Calculated properties

| Compound | Space group | System | Method | EA [eV] | experiment |
|---|---|---|---|---|---|
| Cs3HgCl5 | Pnma | (011) surface, ending in Cl over Cl and Cs, from the bulk band edges | r²SCAN+rVV10 | 3.49 | - |
| CaPd3Ti4O12 | Im-3 | (310) surface, 2 Pd (out of Pd2Ti2) termination above 3 O, from the bulk band edges | DFT-HSE06 | 4.11 | - |
| Bi2Se3 | P21/m | (101) surface, Bi2Se3 termination above Bi2Se3, from the bulk band edges | DFT-HSE06 | 4.27 | - |
| YCuS2 | P212121 | (001) surface, S termination above YCu, from the bulk band edges | DFT-HSE06 | 4.19 | - |
| Ca2Al2SiO7 | P21 | (10-1) surface, ending in O over AlO, from the bulk band edges | DFT-HSE06 | 1.61 | - |
| ordered Mg0.25Zn0.75Se | I-42m | (110) surface, MgZnSe2 termination above Zn2Se2, from the bulk band edges | DFT-r2SCAN | 3.79 | - |
| Sr3MgPtO6 | R-3c | (10-11) surface, ending in O over SrMg, from the bulk band edges | DFT-HSE06 | 0.34 | - |
| BaZn2F6 | P-31m | (10-11) surface, F termination above F and Zn, from the bulk band edges | DFT-HSE06 | 2.13 | - |
| Mg6HfS8 | Fm-3m | (210) surface, Mg2S2 (out of Mg2HfS4) termination above Mg4S4, from the bulk band edges | DFT-r2SCAN | 3.20 | - |
| double perovskite Ca2NiWO6 | - | (001) surface, Ca2O2 termination above 2 O, from the bulk band edges | DFT-HSE06 | 1.14 | - |
| cubic perovskite BaTiO3 | - | (100) surface, TiO2 termination above BaO, from the bulk band edges | DFT-r2SCAN | 4.87 | BaTiO3 (P4mm): electron affinity 3.82 eV |
| Ba2Ru7O18 | P-1 | (001) surface, O termination above Ru, from the bulk band edges | DFT-r2SCAN | 5.23 | - |
| Gd5Y11O24 | P1 | (001) surface, ending in O over YO, O and Y2O, from the bulk band edges | DFT-HSE06 | 0.43 | - |
| hexagonal perovskite Ba5Nb4O15 | - | (01-11) surface, BaO2 termination above O, from the bulk band edges | DFT-r2SCAN | 2.75 | - |
| Al2Se3 | Cc | (010) surface, Al termination above AlSe3, from the bulk band edges | DFT-r2SCAN | 3.41 | - |
| Ag2ZrF6 | P42/mnm | (101) surface, ending in AgF over F, from the bulk band edges | DFT-HSE06 | 3.19 | - |
| Li4Ga3Si3O12Br sodalite | - | (211) surface, O (out of LiO) termination above half a layer of Li and O, from the bulk band edges | DFT-HSE06 | 2.92 | - |
| Ba2ZrF8 | Pnma | (001) surface, 2 F termination above F, from the bulk band edges | DFT-r2SCAN | 2.10 | - |
| AgGaGeSe4 | I-4 | (110) surface, ending in AgGaSe2 over Se, from the bulk band edges | DFT-HSE06 | 4.63 | - |
| BaPt4As6 | C2/c | (001) surface, half a layer of BaPt2 termination above As, from the bulk band edges | DFT-HSE06 | 3.38 | - |
| YAl7N8 | Cm | (001) surface, Al2N termination above N, from the bulk band edges | DFT-HSE06 | 2.22 | - |
| Cs3InP2 | P-1 | (110) surface, Cs termination above Cs and 2 Cs, from the bulk band edges | r²SCAN+rVV10 | 0.76 | - |
| CaBi2O6 | P-31m | (11-21) surface, half a layer of Bi termination above O, from the bulk band edges | DFT-r2SCAN | 5.17 | - |
| orthorhombic BaCu2S2 | - | (001) surface, CuS termination above Cu, from the bulk band edges | DFT-HSE06 | 2.74 | - |